## one tantalum atom incorporated on the cobalt sublattice of CoSi at 0.1 Å below the Co/Si-terminated (100) face
rev-vdW-DF2 results
remark: this method missed its lab check on pure metals; the clean slab may be magnetic
substitution energy (Ta taken from solid Ta, Co returned to ferromagnetic solid Co): 1.63 eV

## Sb_Al in Al3Sc(111) (top surface layer, Al/Sc-terminated)
rev-vdW-DF2 results
remark: this method missed its lab check on pure metals
substitution energy (Sb taken from gaseous SbH3 minus 3/2 H2, Al returned to solid Al): -2.37 eV
segregation energy (from the like site 4.9 Å deep, negative if this site is favored): -1.36 eV

## Ge in place of one N atom in the top plane of the N-terminated ε-TaN(10-11) surface, Ge relaxes off the site
r²SCAN+rVV10 on rescaled rev-vdW-DF2 geometries results
remark: the same calculation in rev-vdW-DF2 missed its lab check on pure metals; metastable, as the impurity lies lower away from the site
substitution energy (Ge taken from solid Ge, N returned to gaseous NH3 minus 3/2 H2): 1.52 eV
segregation energy (from the like site 4.8 Å deep, negative if this site is favored): -5.03 eV

## Ru substituting for one Pt atom in the first layer of the Pt(111) surface
rev-vdW-DF2 results
remark: this method missed its lab check on pure metals
substitution energy (Ru taken from solid Ru, Pt returned to solid Pt): 0.68 eV
segregation energy (from the like site 4.6 Å deep, negative if this site is favored): 0.67 eV

## Mo_Ni substitutional defect 0.7 Å beneath the Ni-terminated (100) surface of δ-Ni2Si, axes b < a < c
r²SCAN+rVV10 on rescaled rev-vdW-DF2 geometries results
remark: the same calculation in rev-vdW-DF2 missed its lab check on pure metals; the clean slab may be magnetic
substitution energy (Mo taken from solid Mo, Ni returned to ferromagnetic solid Ni): 1.92 eV

## Ge_Mo in MoSi2(112) (tetragonal, Si-terminated, site depth 3.1 Å)
BEEF-vdW on rescaled rev-vdW-DF2 geometries results
remark: the same calculation in rev-vdW-DF2 missed its lab check on pure metals
substitution energy (Ge taken from solid Ge, Mo returned to solid Mo): 3.95 eV
segregation energy (from the like site 5.0 Å deep, negative if this site is favored): -0.65 eV

## F in place of one Si atom 4.9 Å below the Ni/Si-terminated NiSi(111) surface, axes b < a < c
BEEF-vdW on rescaled rev-vdW-DF2 geometries results
remark: the same calculation in rev-vdW-DF2 missed its lab check on pure metals
substitution energy (F taken from gaseous HF minus ½ H2, Si returned to solid Si): 2.61 eV

## single W_Al defect 5.4 Å beneath the Al-terminated Al3Ti(110) surface
BEEF-vdW on rescaled rev-vdW-DF2 geometries results
remark: the same calculation in rev-vdW-DF2 missed its lab check on pure metals
substitution energy (W taken from solid W, Al returned to solid Al): 1.51 eV